Compound; Case; Functional; Remark; Result
one N2 molecule on free-standing monolayer 1H-MoS2 with a vacancy of one Mo and three of its S neighbours (cut from the upper face); in its physisorption well on the upper side; HSE06-D3(BJ) on r2SCAN+rVV10 geometries; the defect has reconstructed, with an atom moved to another site; computed gap between the filled and empty levels at Γ (in a periodic sheet of 77 atoms) 1.43 eV
single Se atom on free-standing 1L h-BN with a four-atom vacancy of one N plus its three first neighbours; at its lowest-energy site; r2SCAN+rVV10; bonds of the sheet break open; computed gap between the filled and empty levels at Γ (in a periodic sheet of 68 atoms) 0.71 eV